Task: estimate the DD-r2SCANH with spin-orbit coupling result for Cu2Al2SeS3 in C2.
Answer: lowest direct band-to-band transition energy minus band gap in DD-r2SCANH 0.00 eV

Q: What does r2SCAN give for Sn3Pt2IrDy3 in No. 189 (remark: 4f moments left out)?
A: The magnetization M is 0.00 μB per atom.

Task: estimate the r2SCAN result for Fe2ZrGe2 in No. 139 (remark: the magnetic order is undecided).
Answer: maximum local moment m_max 2.73 Bohr magnetons, magnetic polarization J 0.00 T, magnitude of the spin polarisation of the Fermi-level density of states 0.0 % and energy gain of the FM state over the most stable alternative spin configuration -4 meV per magnetic atom

Q: What does r2SCAN give for calcium chloride iodide (CaICl) in No. 129?
A: The mass density is 3.89 g cm⁻³, the signed distance to the hull of all other phases (positive above) is 80 meV atom⁻¹ and the cohesive energy (E_coh) is 3.77 eV per atom.

Task: estimate the r2SCAN result for ReAlSi in Cmcm.
Answer: ΔH_f -0.47 eV per atom

Q: What does r2SCAN give for SnS–30% SnSe solid solution with 10^20 cm⁻³ Na doping, grown at 700 °C (anion share 1)?
A: The log₁₀ of the hole density in cm⁻³ is 20.45 and the compensating charge density (log10 of the value in cm⁻³) is 15.78.

Q: What does DD-r2SCANH with spin-orbit coupling give for hafnium nitride iodide (HfNI) in No. 129?
A: The lowest direct band-to-band transition energy minus band gap in DD-r2SCANH is 0.46 eV.

Q: What does r2SCAN give for the (21-31) Ni12BaB6 surface in No. 166 (spin-restricted)?
A: The surface energy σ is 2.18 J m⁻².